formula; case; theory; result
vapor-phase oxidative addition (OA) step MoI₄ + H₂ → MoH₂I₄; -; ωB97X-D3(BJ); "r(H···H) in the product, broken bond 1.47 Å; Mayer BO of the ruptured H-H bond at the product geometry 0.07; length of the newly formed Mo–H bond in the product 1.63 Å; Mo-H Mayer BO (bond formed, product) 0.83; Hirshfeld charge on Mo in the product 0.35 e"
transition state of the gas-phase protolysis SiH(N(CH3)2)3 + HBr → SiBr(N(CH3)2)3 + H2; via the spin-singlet route; ωB97X-D3(BJ); "H–H distance of the bond being formed 0.81 Å; Mayer bond index of the incipient H–H bond 0.65"